{"compound": "V11Ir", "space_group": "C2/m", "system": "neutral vanadium monovacancy (site 1 of 5), vanadium-rich, 24 atoms/cell", "method": "PET-OMAD-S (machine-learned potential)", "formation enthalpy [eV]": 2.4}